DFT results

Q: What does r2SCAN meta-GGA give for the (0001) surface of Pt2Ag (space group P-3m1) (14.0 Å film)?
A: The mean nearest-neighbour (NN) spacing is 2.769 Å, the vertical distance between the film's topmost and bottommost nuclei is 11.88 Å and the min. internuclear distance is 2.769 Å.

Q: What does r2SCAN meta-GGA give for a (10-11)-oriented Pb2HgSr4 surface (space group R-3m, No. 166) (9.6 Å thick film)?
A: The mean nearest-neighbour (NN) spacing is 3.318 Å, the vertical distance between the film's topmost and bottommost nuclei is 8.084 Å and the min. internuclear distance is 3.199 Å.

Q: What does r2SCAN meta-GGA give for the (10-10) surface of Zr2V3Ir (space group P63/mmc) (13.3 Å film)?
A: The mean nearest-neighbour (NN) spacing is 2.642 Å, the vertical distance between the film's topmost and bottommost nuclei is 11.82 Å and the min. internuclear distance is 2.382 Å.

Task: estimate the r2SCAN meta-GGA result for the (110) surface of WIr5Al4 (space group P4/mmm) (8.2 Å film).
Answer: mean nearest-neighbour (NN) spacing 2.545 Å, vertical distance between the film's topmost and bottommost nuclei 6.629 Å and min. internuclear distance 2.476 Å

Q: What does r2SCAN meta-GGA give for a (100)-oriented AgAuPd surface (space group C2, No. 5) (4.6 Å thick film)?
A: The mean nearest-neighbour (NN) spacing is 2.783 Å, the vertical distance between the film's topmost and bottommost nuclei is 2.509 Å and the min. internuclear distance is 2.716 Å.

Task: estimate the GGA-PBEsol result for a (100)-oriented Ni6Fe5Cr surface (space group C2/m, No. 12) (12.1 Å thick film) (remark: doubtful).
Answer: mean nearest-neighbour (NN) spacing 2.427 Å, vertical distance between the film's topmost and bottommost nuclei 10.06 Å and min. internuclear distance 2.399 Å

Q: What does r2SCAN meta-GGA give for a (100)-oriented In2Ag4Au3 surface (space group C2/m, No. 12) (8.8 Å thick film)?
A: The mean nearest-neighbour (NN) spacing is 2.835 Å, the vertical distance between the film's topmost and bottommost nuclei is 7.503 Å and the min. internuclear distance is 2.805 Å.

Q: What does r2SCAN meta-GGA give for a (100)-oriented AlPt2CaSi surface (space group P4/nmm, No. 129) (4.1 Å thick film)?
A: The mean nearest-neighbour (NN) spacing is 2.488 Å, the vertical distance between the film's topmost and bottommost nuclei is 2.864 Å and the min. internuclear distance is 2.340 Å.

Q: What does r2SCAN meta-GGA give for the (100) surface of Hf2PtGa2 (space group C2/m) (9.0 Å film)?
A: The mean nearest-neighbour (NN) spacing is 2.646 Å, the vertical distance between the film's topmost and bottommost nuclei is 8.075 Å and the min. internuclear distance is 2.507 Å.

Task: estimate the HSE06 hybrid DFT result for a (010)-oriented TeO2 surface (space group Fdd2, No. 43) (10.6 Å thick film).
Answer: mean nearest-neighbour (NN) spacing 1.852 Å, vertical distance between the film's topmost and bottommost nuclei 8.139 Å and min. internuclear distance 1.791 Å

Task: estimate the GGA-PBEsol result for a (100) slab of FeCaC (about 12 Å thick, orientation given in the ordered crystal's axes, with yttrium in place of the outermost calcium).
Answer: mean nearest-neighbour (NN) spacing 2.162 Å, thickness d from the bottommost to the topmost atom 10.17 Å and distance from a substituted site to the nearest host atom in the film 2.610 Å

Q: What does r2SCAN meta-GGA give for a (100)-oriented perovskite RuYO3 surface (11.6 Å thick film)?
A: The mean nearest-neighbour (NN) spacing is 2.045 Å, the vertical distance between the film's topmost and bottommost nuclei is 10.76 Å and the min. internuclear distance is 1.925 Å.